{"formula": "tetragonal CaPtAl(100) slab", "sg": "P4/nmm", "case": "slab thickness = 4.2 Å", "xc": "MS0", "remark": "doubtful: it includes the strain energy of another functional's geometry", "surface energy per unit area [J m⁻²]": 1.06}